Simulation summary

compound & space group & system & theory & calculated widest gap near the Fermi level [eV] & calculated gap between filled and empty levels [eV] \\
\hline
MgCdSe$_2$ & P3m1 & I at the Se position (next to 3 Cd and 1 Mg), 1 out of 18 & GGA-PBE & 1.293 & 0.000 \\
SnSiC2 & P3m1 & P substituting for Si (site 1 of 2), 1 in 8 & DFT-LDA & 0.895 & 0.000 \\